| compound | space group | system | method | remark | calculated electronic band gap [eV] | lab value |
|---|---|---|---|---|---|---|
| orthorhombic PdPb3 | Cmce | - | r2SCAN+rVV10 | - | 0.0 | - |
| orthorhombic KAgCa2Br6 | Cmc21 | - | r2SCAN+rVV10 | - | 3.7 | - |
| orthorhombic chromium(III) oxide chloride | Pmmn | - | r2SCAN+U+rVV10 | - | 1.9 | band gap = 2.8 eV (bulk) |
| rhombohedral TmTa3S6 | R32 | - | r²SCAN | 4f levels left out | 0.6 | - |
| BaLa2PdO5 | P4/mbm | - | HSE06 | - | 4.3 | - |
| CaLaS2F | P4/nmm | - | r²SCAN | - | 1.7 | - |
| Th2O2NF | R3m | - | HSE06 | - | 4.5 | - |
| monoclinic Pd7Au2Bi | C2/m | - | r2SCAN+rVV10 | - | 0.0 | - |
| triclinic CsScH2As2O8 | P-1 | - | r²SCAN | - | 4.9 | - |
| AlVO4 | Cmcm | - | HSE06 | - | 4.8 | - |
| Mg4PCl5 | C2/m | start: r²SCAN | GW (G0W0@r2SCAN) | - | 4.0 | - |
| monoclinic SmCo2B2 | C2/c | - | r²SCAN | 4f levels left out | 0.0 | - |
| orthorhombic Pb2CdF6 | Immm | - | HSE06 | - | 5.2 | - |
| HoBiO3 | R3c | - | HSE06 | 4f levels left out | 4.3 | - |
| orthorhombic Li3AgTe2 | Cmcm | - | HSE06 | - | 2.5 | - |
| monoclinic CsLi2(OH)3 | P21/m | - | DD-r2SCANH with spin-orbit coupling | - | 8.6 | - |
| rock-salt thallium monobromide | - | - | HSE06 | - | 2.9 | TlBr (CsCl type, Pm-3m): band gap = 2.68 eV |
| monoclinic Na3AlTe3 | C2/c | - | HSE06 | - | 2.9 | - |
| orthorhombic GdSBr | Pmmn | - | r2SCAN+rVV10 | - | 3.0 | - |
| monoclinic palladium diphosphide | C2/c | - | HSE06+D3 | - | 0.9 | band gap = 0.65 eV |
| Ca4SiN4 | P21/c | - | HSE06 | - | 2.5 | - |
| orthorhombic LaPdGe | Pmmn | - | r²SCAN | - | 0.0 | - |
| orthorhombic Ba2ZnBi2 | Ibam | - | HSE06 | - | 0.6 | - |
| tetragonal ErHS | P4/nmm | - | r²SCAN | 4f levels left out | 0.5 | - |
| TlTaO3 | Fd-3m | - | r2SCAN+rVV10 | - | 0.5 | - |
| trigonal Bi2Br3Cl3 | P3 | - | HSE06+D3 | - | 4.2 | - |
| tetragonal BaPdGe3 | I4mm | - | r2SCAN+rVV10 | - | 0.0 | - |
| rhombohedral Li2SnPoO6 | R3 | - | HSE06 | - | 2.4 | - |
| cubic ZrNi2Te | Fm-3m | - | PBE | - | 0.0 | - |
| tetragonal LaCuBC | P4/nmm | - | r²SCAN | - | 0.0 | - |
| 2H-moly disulfide | - | - | HSE06 | - | 1.5 | - |
| hexagonal NaNbTe2 | P63/mmc | - | r2SCAN+rVV10 | - | 0.6 | - |